Simulation summary

[r²SCAN+U] Co2In2O7 [I41/amd]: In NQCC (absolute value) = 229 MHz, highest In NQR frequency = 37.9 MHz
[r2SCAN] ZrRuZn11 [C2/m]: Ru NQCC (absolute value) = 31.0 MHz, highest Ru NQR frequency = 9.24 MHz
[r²SCAN+rVV10] KZnScCl6 [P-31c]: Zn NQCC (absolute value) = 0.675 MHz, highest Zn NQR frequency = 0.202 MHz, electric field gradient V_zz at Sc = 0.119 ×10²¹ V/m², η_Q(Sc) = 0.00, Sc NQCC (absolute value) = 0.636 MHz, highest Sc NQR frequency = 0.136 MHz
[r²SCAN+rVV10] C13H15CuN3O6S [P-1]: S NQCC (absolute value) = 2.05 MHz, highest S NQR frequency = 1.13 MHz
[r²SCAN+U] Li4CuV5O15Cl [P4]: Cu NQCC (absolute value) = 115 MHz, highest Cu NQR frequency = 57.5 MHz, electric field gradient V_zz at Cl = 6.03 ×10²¹ V/m², η_Q(Cl) = 0.00, Cl NQCC (absolute value) = 11.9 MHz, highest Cl NQR frequency = 5.96 MHz
[r²SCAN+U] KSr2PuBr8 [P2/m]: Sr NQCC (absolute value) = 16.0 MHz, highest Sr NQR frequency = 2.60 MHz
[r2SCAN] SrMgPH [R-3m]: H NQCC (absolute value) = 0.0012 MHz, highest H NQR frequency = 0.0009 MHz
[r2SCAN] LaInGa [Imma]: In NQCC (absolute value) = 20.8 MHz, highest In NQR frequency = 3.36 MHz, electric field gradient V_zz at Ga = -0.60 ×10²¹ V/m², η_Q(Ga) = 0.92, Ga NQCC (absolute value) = 2.49 MHz, highest Ga NQR frequency = 1.41 MHz
[r2SCAN] MnPd8Zn2 [C2/m]: Zn NQCC (absolute value) = 4.88 MHz, highest Zn NQR frequency = 1.46 MHz
[r2SCAN] NaGd(SO4)2·H2O [P3221]: Gd NQCC (absolute value) = 160 MHz, highest Gd NQR frequency = 87.5 MHz, electric field gradient V_zz at H = 4.17 ×10²¹ V/m², η_Q(H) = 0.12, H NQCC (absolute value) = 0.288 MHz, highest H NQR frequency = 0.225 MHz
[r2SCAN] La3CuGeS7 [P63]: Cu NQCC (absolute value) = 41.8 MHz, highest Cu NQR frequency = 20.9 MHz, electric field gradient V_zz at Ge = -2.18 ×10²¹ V/m², η_Q(Ge) = 0.00, Ge NQCC (absolute value) = 10.3 MHz, highest Ge NQR frequency = 1.72 MHz
[r²SCAN+rVV10] C8H4Cl2CuN2S4 [C2/m]: N NQCC (absolute value) = 2.78 MHz, highest N NQR frequency = 2.19 MHz
[r2SCAN] Ni2IrPd [Pmmm]: Pd NQCC (absolute value) = 23.3 MHz, highest Pd NQR frequency = 6.90 MHz
[r2SCAN] V3GaAl [C2/m]: Al NQCC (absolute value) = 6.59 MHz, highest Al NQR frequency = 1.98 MHz
[r2SCAN] Sc2MnGeC [P4/mmm]: Mn NQCC (absolute value) = 128 MHz, highest Mn NQR frequency = 38.3 MHz, electric field gradient V_zz at Ge = -6.27 ×10²¹ V/m², η_Q(Ge) = 0.19, Ge NQCC (absolute value) = 29.7 MHz, highest Ge NQR frequency = 4.93 MHz
[r2SCAN] ScMgAg3 [Cmcm]: Mg NQCC (absolute value) = 2.21 MHz, highest Mg NQR frequency = 0.651 MHz
[r2SCAN] Zr2Pd2In [P4/mbm]: Pd NQCC (absolute value) = 146 MHz, highest Pd NQR frequency = 42.5 MHz, electric field gradient V_zz at In = 9.65 ×10²¹ V/m², η_Q(In) = 0.00, In NQCC (absolute value) = 180 MHz, highest In NQR frequency = 30.0 MHz
[r²SCAN+rVV10] KI2Br6 [C2/c]: I NQCC (absolute value) = 2042 MHz, highest I NQR frequency = 542 MHz
[r2SCAN] TaPd6Cu [P4/mmm]: Cu NQCC (absolute value) = 2.56 MHz, highest Cu NQR frequency = 1.28 MHz
[r2SCAN] Sc8Ge3Se4S [R-3m]: S NQCC (absolute value) = 1.01 MHz, highest S NQR frequency = 0.505 MHz
[r2SCAN] LaCu2Ga2 [I4/mmm]: Cu NQCC (absolute value) = 2.62 MHz, highest Cu NQR frequency = 1.31 MHz, electric field gradient V_zz at Ga = 2.98 ×10²¹ V/m², η_Q(Ga) = 0.00, Ga NQCC (absolute value) = 12.3 MHz, highest Ga NQR frequency = 6.16 MHz
[r²SCAN+rVV10] Ca3MgBr6Cl2 [C2/m]: Cl NQCC (absolute value) = 9.28 MHz, highest Cl NQR frequency = 5.03 MHz
[r2SCAN] SrCo3Si7 [R-3c]: Co NQCC (absolute value) = 56.9 MHz, highest Co NQR frequency = 12.0 MHz
[r²SCAN+rVV10] Cs2LiMnS4 [Fddd]: Li NQCC (absolute value) = 0.049 MHz, highest Li NQR frequency = 0.025 MHz, electric field gradient V_zz at Mn = -0.69 ×10²¹ V/m², η_Q(Mn) = 0.28, Mn NQCC (absolute value) = 5.54 MHz, highest Mn NQR frequency = 1.64 MHz
[r2SCAN] CsLiTiS3 [Cmcm]: Li NQCC (absolute value) = 0.046 MHz, highest Li NQR frequency = 0.024 MHz, electric field gradient V_zz at Ti = 0.94 ×10²¹ V/m², η_Q(Ti) = 0.62, Ti NQCC (absolute value) = 5.63 MHz, highest Ti NQR frequency = 1.16 MHz
[r2SCAN] Zr4CoNiP2 [Pm]: Ni NQCC (absolute value) = 7.16 MHz, highest Ni NQR frequency = 3.81 MHz
[r²SCAN+U] Ni2GeF8 [C2/m]: Ge NQCC (absolute value) = 12.4 MHz, highest Ge NQR frequency = 2.04 MHz
[r2SCAN] Zr2NiIr3Si4 [P-4m2]: Ni NQCC (absolute value) = 9.34 MHz, highest Ni NQR frequency = 4.67 MHz
[r²SCAN+rVV10] Ba2ZrSe4 [I4/mmm]: Zr NQCC (absolute value) = 2.75 MHz, highest Zr NQR frequency = 0.826 MHz
[r²SCAN+rVV10] Na2HgGeS4 [I-4]: S NQCC (absolute value) = 22.5 MHz, highest S NQR frequency = 12.2 MHz
[r2SCAN] ordered Hf0.5Zr2.5Al [Pbam]: Al NQCC (absolute value) = 0.382 MHz, highest Al NQR frequency = 0.114 MHz
[r2SCAN] MgCr2B6 [Immm]: Cr NQCC (absolute value) = 12.5 MHz, highest Cr NQR frequency = 6.35 MHz